{"compound": "Mn3NbHg8", "space_group": "P3m1", "system": "at 10 GPa", "method": "MACE-MPA-0 (machine-learned potential)", "V/N [Å^3/atom]": 20}
{"compound": "Bi3SbSeTe5", "space_group": "No. 160", "system": "+2% isotropic strain within the (0001) plane", "method": "GFN1-xTB (tight binding)", "V/N [Å^3/atom]": 30}
{"compound": "Ba2CdOsO6", "space_group": "Fm-3m", "method": "r2SCAN", "V/N [Å^3/atom]": 15}
{"compound": "AgCd2GaSe4", "space_group": "No. 6", "method": "MS-PBEl", "V/N [Å^3/atom]": 28}
{"compound": "MgTl2P2", "space_group": "No. 194", "method": "r2SCAN", "V/N [Å^3/atom]": 24}
{"compound": "Ga6Al2P5Sb3", "space_group": "No. 160", "method": "r2SCAN", "V/N [Å^3/atom]": 23}
{"compound": "HfZr2VTe8", "space_group": "No. 10", "method": "HSE06+D3(BJ)", "V/N [Å^3/atom]": 27}
{"compound": "CoCu", "space_group": "R-3m", "system": "at 10 GPa", "method": "PET-OMat-S (machine-learned potential)", "V/N [Å^3/atom]": 11}
{"compound": "Ti2V2Si2C", "space_group": "Cm", "system": "at 3 GPa", "method": "r2SCAN", "V/N [Å^3/atom]": 13}
{"compound": "Al6N3P2As", "space_group": "No. 25", "method": "PBEsol", "V/N [Å^3/atom]": 12}
{"compound": "Sn3SeTe2", "space_group": "No. 164", "method": "SOGGA", "V/N [Å^3/atom]": 29}
{"compound": "Mg6S5Se", "space_group": "C222", "method": "PBEsol", "V/N [Å^3/atom]": 23}
{"compound": "NbW", "space_group": "No. 123", "method": "r2SCAN", "V/N [Å^3/atom]": 17}
{"compound": "K3Rb3H4F2", "space_group": "No. 5", "method": "r²SCAN+D4+SOC", "V/N [Å^3/atom]": 23}
{"compound": "Nb4Li3", "space_group": "No. 191", "method": "PET-OMat-S (machine-learned potential)", "V/N [Å^3/atom]": 17}
{"compound": "Cs2MgGeS4", "space_group": "No. 121", "method": "PET-MAD-S 1.6 (machine-learned potential)", "V/N [Å^3/atom]": 29}